DFT results

r2SCAN meta-GGA run on Pd6Au5Ge [Immm] finished: ΔE_f = -0.22 eV atom⁻¹
r²SCAN+rVV10 run on Ag2PbAuCl8 [P2/m] finished: ΔE_f = -0.71 eV atom⁻¹
r2SCAN meta-GGA run on Ag3Rh(PO4)2 [C2/m] finished: ΔE_f = -1.44 eV atom⁻¹
r2SCAN meta-GGA run on Hf3Al [P63/mmc] finished: ΔE_f = -0.24 eV atom⁻¹
r²SCAN+U run on Mn2P3O10 [P21/m] finished: ΔE_f = -2.36 eV atom⁻¹
r2SCAN meta-GGA run on Pt5GeAs [P4/mmm] finished: ΔE_f = -0.19 eV atom⁻¹
r²SCAN+rVV10 run on TlErP2Se6 [P21] finished: ΔE_f = -0.75 eV atom⁻¹
r2SCAN meta-GGA run on Ca2MgIn3 [Fmmm] finished: ΔE_f = -0.47 eV atom⁻¹
r²SCAN+rVV10 run on C4H2ClF6N3O [P-1] finished: ΔE_f = -0.86 eV atom⁻¹
r²SCAN+rVV10 run on CaLa3N [Pm-3m] finished: ΔE_f = -0.55 eV atom⁻¹
r2SCAN meta-GGA run on CrSi2-type VGe2 finished: ΔE_f = -0.13 eV atom⁻¹
r2SCAN meta-GGA run on TiWSi [Pnma] finished: ΔE_f = -0.57 eV atom⁻¹